When Al as a dilute alloying solute in NiTaB2 (space group Pnma) is calculated with r2SCAN (remark: it replaces Ta; with a chemical potential of -1.97 eV for the replaced atom), the E_sol relative to the pure solute element is 0.49 eV.
We ran r2SCAN on Ti as a dilute alloying solute in AlCu3 (space group Pmmn) (remark: it replaces Al; with a chemical potential of -0.69 eV for the replaced atom) and found that its E_sol relative to the pure solute element is -0.06 eV.
When Bi as a dilute alloying solute in Ti3GaN2 (space group P63/mmc) is calculated with r2SCAN (remark: it replaces Ga; with a chemical potential of -0.75 eV for the replaced atom), the E_sol relative to the pure solute element is 0.56 eV.
When Si as a dilute alloying solute in LaAsS (space group Pnma) is calculated with r2SCAN (remark: it replaces As; with a chemical potential of -0.42 eV for the replaced atom), the E_sol relative to the pure solute element is 0.97 eV.
When P as a dilute alloying solute in Ru2GdSiC (space group Cmcm) is calculated with r2SCAN (remark: it replaces Si; with a chemical potential of -2.25 eV for the replaced atom), the E_sol relative to the pure solute element is -2.82 eV.
We ran r2SCAN on a dilute Cu solute in TaW7 (space group P4/mmm) (remark: it replaces W; with a chemical potential of 0.0 eV for the replaced atom) and found that its E_sol relative to the pure solute element is 1.83 eV.
We ran r2SCAN on Al as a dilute alloying solute in AlB2-type yttrium diboride (space group P6/mmm) (remark: it replaces B; with a chemical potential of -0.94 eV for the replaced atom) and found that its E_sol relative to the pure solute element is 0.81 eV.
We ran r2SCAN+rVV10 on Cu as a dilute alloying solute in hafnium tritelluride (space group P21/m) (remark: it replaces Te; with a chemical potential of -0.03 eV for the replaced atom) and found that its E_sol relative to the pure solute element is 0.54 eV.
When Cu as a dilute alloying solute in WTa (space group Fd-3m) is calculated with r2SCAN (remark: it replaces Ta; with a chemical potential of -0.03 eV for the replaced atom), the E_sol relative to the pure solute element is 1.24 eV.
When Mn as a dilute alloying solute in eta-Sn4Au (space group Ccce) is calculated with r2SCAN (remark: it replaces Sn; with a chemical potential of 0.0 eV for the replaced atom), the E_sol relative to the pure solute element is 0.04 eV.
We ran r2SCAN on Ir as a dilute alloying solute in PdNi3Si4 (space group P21/m) (remark: it replaces Pd; with a chemical potential of -0.99 eV for the replaced atom) and found that its E_sol relative to the pure solute element is -1.78 eV.
We ran r2SCAN on P as a dilute alloying solute in NiCo7Si16 (space group Fm-3m) (remark: it replaces Si; with a chemical potential of -0.25 eV for the replaced atom) and found that its E_sol relative to the pure solute element is -0.22 eV.
When Ga as a dilute alloying solute in RhTaGe (space group Pnma) is calculated with r2SCAN (remark: it replaces Ge; with a chemical potential of -0.69 eV for the replaced atom), the E_sol relative to the pure solute element is -0.39 eV.
We ran r2SCAN on Cu as a dilute alloying solute in In4Pd2Y5 (space group Pbam) (remark: it replaces Pd; with a chemical potential of -1.51 eV for the replaced atom) and found that its E_sol relative to the pure solute element is -0.04 eV.
When a dilute Te solute in B2 ScAl (space group Pm-3m) is calculated with r2SCAN (remark: it replaces Al; with a chemical potential of -0.76 eV for the replaced atom), the E_sol relative to the pure solute element is -0.03 eV.
When P as a dilute alloying solute in Fe2P-type palladium silicide is calculated with r2SCAN (remark: it replaces Si; with a chemical potential of -1.28 eV for the replaced atom), the E_sol relative to the pure solute element is -0.84 eV.
We ran r2SCAN on a dilute Fe solute in Mo2N (space group I41/amd) (remark: it replaces Mo; with a chemical potential of 0.0 eV for the replaced atom) and found that its E_sol relative to the pure solute element is 0.53 eV.
We ran r2SCAN on P as a dilute alloying solute in GaRu5Sc2Si2 (space group P4/mbm) (remark: it replaces Si; with a chemical potential of -1.9 eV for the replaced atom) and found that its E_sol relative to the pure solute element is -2.70 eV.
We ran r2SCAN on Ni as a dilute alloying solute in Cu3AsS4 (space group P-43m) (remark: it replaces As; with a chemical potential of -0.7 eV for the replaced atom) and found that its E_sol relative to the pure solute element is -1.21 eV.
We ran r2SCAN on Mn as a dilute alloying solute in CuTiBaAs2 (space group I-4m2) (remark: it replaces Ti; with a chemical potential of -1.73 eV for the replaced atom) and found that its E_sol relative to the pure solute element is -1.42 eV.
When Mo as a dilute alloying solute in L10 iron platinum is calculated with r2SCAN (remark: it replaces Fe; with a chemical potential of -0.43 eV for the replaced atom), the E_sol relative to the pure solute element is -0.18 eV.
When a dilute Sc solute in Ti5Ge3 (space group P63/mcm) is calculated with r2SCAN (remark: it replaces Ti; with a chemical potential of -0.82 eV for the replaced atom), the E_sol relative to the pure solute element is -1.03 eV.
We ran r2SCAN on Te as a dilute alloying solute in molybdenum mononitride (space group P63/mmc) (remark: it replaces Mo; with a chemical potential of 0.0 eV for the replaced atom) and found that its E_sol relative to the pure solute element is 5.89 eV.
We ran r2SCAN on Sn as a dilute alloying solute in FeSi-type cobalt monosilicide (remark: it replaces Si; with a chemical potential of -0.96 eV for the replaced atom) and found that its E_sol relative to the pure solute element is 1.77 eV.
When Ca as a dilute alloying solute in titanium diantimonide (space group I4/mcm) is calculated with r2SCAN (remark: it replaces Ti; with a chemical potential of -1.25 eV for the replaced atom), the E_sol relative to the pure solute element is -0.64 eV.
When Se as a dilute alloying solute in Sn2RhLa (space group Cmcm) is calculated with r2SCAN (remark: it replaces Sn; with a chemical potential of -0.56 eV for the replaced atom), the E_sol relative to the pure solute element is -1.18 eV.
We ran r2SCAN on Y as a dilute alloying solute in SnNiLa (space group Pnma) (remark: it replaces La; with a chemical potential of -0.94 eV for the replaced atom) and found that its E_sol relative to the pure solute element is -0.89 eV.
We ran r2SCAN on a dilute Bi solute in IrSn4 (space group P3121) (remark: it replaces Sn; with a chemical potential of 0.0 eV for the replaced atom) and found that its E_sol relative to the pure solute element is 0.37 eV.
We ran r2SCAN+rVV10 on Hf as a dilute alloying solute in EuTlS2 (space group R-3m) (remark: it replaces Eu; with a chemical potential of -5.21 eV for the replaced atom) and found that its E_sol relative to the pure solute element is -6.32 eV.
When Ge as a dilute alloying solute in B2 CoFe is calculated with r2SCAN (remark: it replaces Fe; with a chemical potential of -0.43 eV for the replaced atom), the E_sol relative to the pure solute element is -0.30 eV.
When S as a dilute alloying solute in FeB-type titanium monosilicide is calculated with r2SCAN (remark: it replaces Si; with a chemical potential of -0.59 eV for the replaced atom), the E_sol relative to the pure solute element is -0.37 eV.
We ran r2SCAN on Sc as a dilute alloying solute in CuPt7 (space group Fm-3m) (remark: it replaces Cu; with a chemical potential of -0.66 eV for the replaced atom) and found that its E_sol relative to the pure solute element is -4.65 eV.